formula; symmetry; functional; result
Mg₄HfNb₃N₈; R3̄m; DFT-r2SCAN; "plasma frequency 4.33 eV; rms Fermi velocity 5.56 ×10⁵ m/s; resistivity times mean free path 15.2 ×10⁻¹⁶ Ω m²; lowest plasma frequency 2.53 eV; highest plasma frequency 4.99 eV; resistivity times mean free path along best axis 11.5 ×10⁻¹⁶ Ω m²"
Sr₃Ir₂Sn₂; Pbcm; DFT-r2SCAN; "plasma frequency 1.75 eV; rms Fermi velocity 2.91 ×10⁵ m/s; resistivity times mean free path 50.2 ×10⁻¹⁶ Ω m²; lowest plasma frequency 1.08 eV; highest plasma frequency 2.15 eV; resistivity times mean free path along best axis 36.2 ×10⁻¹⁶ Ω m²"
AgNb2Se2S4; C2/m; r²SCAN+rVV10; "plasma frequency 2.18 eV; rms Fermi velocity 2.41 ×10⁵ m/s; resistivity times mean free path 31.2 ×10⁻¹⁶ Ω m²; lowest plasma frequency 0.69 eV; highest plasma frequency 3.44 eV; resistivity times mean free path along best axis 14.3 ×10⁻¹⁶ Ω m²"
Y₂AgZn₇; P4̄m2; DFT-r2SCAN; "plasma frequency 5.91 eV; rms Fermi velocity 6.92 ×10⁵ m/s; resistivity times mean free path 10.2 ×10⁻¹⁶ Ω m²; lowest plasma frequency 5.41 eV; highest plasma frequency 6.15 eV; resistivity times mean free path along best axis 9.12 ×10⁻¹⁶ Ω m²"
LaMgGe2; Pnma; DFT-r2SCAN; "plasma frequency 2.72 eV; rms Fermi velocity 4.49 ×10⁵ m/s; resistivity times mean free path 31.3 ×10⁻¹⁶ Ω m²; lowest plasma frequency 1.98 eV; highest plasma frequency 3.76 eV; resistivity times mean free path along best axis 17.6 ×10⁻¹⁶ Ω m²"
Ti₂NbGa₂; P4/mbm; DFT-r2SCAN; "plasma frequency 3.36 eV; rms Fermi velocity 2.75 ×10⁵ m/s; resistivity times mean free path 13.0 ×10⁻¹⁶ Ω m²; lowest plasma frequency 2.74 eV; highest plasma frequency 4.34 eV; resistivity times mean free path along best axis 8.13 ×10⁻¹⁶ Ω m²"
CaY₂Pd; Cmcm; DFT-r2SCAN; "plasma frequency 2.07 eV; rms Fermi velocity 2.36 ×10⁵ m/s; resistivity times mean free path 29.0 ×10⁻¹⁶ Ω m²; lowest plasma frequency 1.70 eV; highest plasma frequency 2.29 eV; resistivity times mean free path along best axis 25.2 ×10⁻¹⁶ Ω m²"
Hf₃CSe₃; P2₁/m; DFT-r2SCAN; "plasma frequency 2.18 eV; rms Fermi velocity 4.14 ×10⁵ m/s; resistivity times mean free path 48.1 ×10⁻¹⁶ Ω m²; lowest plasma frequency 0.67 eV; highest plasma frequency 3.58 eV; resistivity times mean free path along best axis 18.6 ×10⁻¹⁶ Ω m²"
MgRuO₄; P2₁/c; DFT-r2SCAN; "plasma frequency 0.67 eV; rms Fermi velocity 1.30 ×10⁵ m/s; resistivity times mean free path 164 ×10⁻¹⁶ Ω m²; lowest plasma frequency 0.58 eV; highest plasma frequency 0.78 eV; resistivity times mean free path along best axis 116 ×10⁻¹⁶ Ω m²"
Zr₂Ir₅Sn; Pbam; DFT-r2SCAN; "plasma frequency 2.59 eV; rms Fermi velocity 3.51 ×10⁵ m/s; resistivity times mean free path 27.3 ×10⁻¹⁶ Ω m²; lowest plasma frequency 1.77 eV; highest plasma frequency 3.13 eV; resistivity times mean free path along best axis 19.3 ×10⁻¹⁶ Ω m²"
La2Pt6Si; C2/m; DFT-r2SCAN; "plasma frequency 3.70 eV; rms Fermi velocity 5.14 ×10⁵ m/s; resistivity times mean free path 19.7 ×10⁻¹⁶ Ω m²; lowest plasma frequency 3.27 eV; highest plasma frequency 4.00 eV; resistivity times mean free path along best axis 16.6 ×10⁻¹⁶ Ω m²"
BaAc₂Tl₃; P4/mmm; DFT-r2SCAN; "plasma frequency 4.07 eV; rms Fermi velocity 5.77 ×10⁵ m/s; resistivity times mean free path 19.5 ×10⁻¹⁶ Ω m²; lowest plasma frequency 3.34 eV; highest plasma frequency 4.39 eV; resistivity times mean free path along best axis 16.1 ×10⁻¹⁶ Ω m²"
Pt₃Zn₈; C2/m; DFT-r2SCAN; "plasma frequency 5.87 eV; rms Fermi velocity 9.06 ×10⁵ m/s; resistivity times mean free path 13.5 ×10⁻¹⁶ Ω m²; lowest plasma frequency 4.64 eV; highest plasma frequency 6.46 eV; resistivity times mean free path along best axis 11.2 ×10⁻¹⁶ Ω m²"
CrAl₄; I4/m; DFT-r2SCAN; "plasma frequency 3.95 eV; rms Fermi velocity 4.56 ×10⁵ m/s; resistivity times mean free path 15.7 ×10⁻¹⁶ Ω m²; lowest plasma frequency 3.81 eV; highest plasma frequency 4.21 eV; resistivity times mean free path along best axis 14.3 ×10⁻¹⁶ Ω m²"
Tb₂MgPd₂; P4/mbm; DFT-r2SCAN; "plasma frequency 3.81 eV; rms Fermi velocity 4.14 ×10⁵ m/s; resistivity times mean free path 15.6 ×10⁻¹⁶ Ω m²; lowest plasma frequency 3.29 eV; highest plasma frequency 4.04 eV; resistivity times mean free path along best axis 15.3 ×10⁻¹⁶ Ω m²"
Ba₂Sr₇Ca₃; P2/m; DFT-r2SCAN; "plasma frequency 1.15 eV; rms Fermi velocity 2.24 ×10⁵ m/s; resistivity times mean free path 92.3 ×10⁻¹⁶ Ω m²; lowest plasma frequency 0.86 eV; highest plasma frequency 1.34 eV; resistivity times mean free path along best axis 63.2 ×10⁻¹⁶ Ω m²"
Heusler Co₂MnGa; -; DFT-r2SCAN; "plasma frequency 3.16 eV; rms Fermi velocity 2.79 ×10⁵ m/s; resistivity times mean free path 15.7 ×10⁻¹⁶ Ω m²; spin polarisation of current 36 %"
Nb2Se3; P21/m; r²SCAN+rVV10; "plasma frequency 1.56 eV; rms Fermi velocity 2.50 ×10⁵ m/s; resistivity times mean free path 53.7 ×10⁻¹⁶ Ω m²; lowest plasma frequency 0.96 eV; highest plasma frequency 1.93 eV; resistivity times mean free path along best axis 37.2 ×10⁻¹⁶ Ω m²"
LaCuGaAl2; Imm2; DFT-r2SCAN; "plasma frequency 4.45 eV; rms Fermi velocity 7.16 ×10⁵ m/s; resistivity times mean free path 19.5 ×10⁻¹⁶ Ω m²; lowest plasma frequency 3.86 eV; highest plasma frequency 4.84 eV; resistivity times mean free path along best axis 17.2 ×10⁻¹⁶ Ω m²"
Ta₂NbTe₆; C2/m; r²SCAN+rVV10; "plasma frequency 2.11 eV; rms Fermi velocity 3.39 ×10⁵ m/s; resistivity times mean free path 40.2 ×10⁻¹⁶ Ω m²; lowest plasma frequency 1.20 eV; highest plasma frequency 3.22 eV; resistivity times mean free path along best axis 18.8 ×10⁻¹⁶ Ω m²"
La₂Au₄ZnSn; P3̄m1; DFT-r2SCAN; "plasma frequency 4.25 eV; rms Fermi velocity 4.63 ×10⁵ m/s; resistivity times mean free path 14.6 ×10⁻¹⁶ Ω m²; lowest plasma frequency 3.57 eV; highest plasma frequency 4.55 eV; resistivity times mean free path along best axis 13.3 ×10⁻¹⁶ Ω m²"
LaPdAuSi₂; I4̄m2; DFT-r2SCAN; "plasma frequency 5.31 eV; rms Fermi velocity 7.57 ×10⁵ m/s; resistivity times mean free path 13.5 ×10⁻¹⁶ Ω m²; lowest plasma frequency 4.87 eV; highest plasma frequency 6.10 eV; resistivity times mean free path along best axis 10.1 ×10⁻¹⁶ Ω m²"
Y₃Al₄Sn₂; C2/m; DFT-r2SCAN; "plasma frequency 3.58 eV; rms Fermi velocity 5.74 ×10⁵ m/s; resistivity times mean free path 24.0 ×10⁻¹⁶ Ω m²; lowest plasma frequency 3.01 eV; highest plasma frequency 4.02 eV; resistivity times mean free path along best axis 20.3 ×10⁻¹⁶ Ω m²"
NiRh₄Al₃; P4/mmm; DFT-r2SCAN; "plasma frequency 3.90 eV; rms Fermi velocity 5.85 ×10⁵ m/s; resistivity times mean free path 21.7 ×10⁻¹⁶ Ω m²; lowest plasma frequency 3.46 eV; highest plasma frequency 4.11 eV; resistivity times mean free path along best axis 18.3 ×10⁻¹⁶ Ω m²"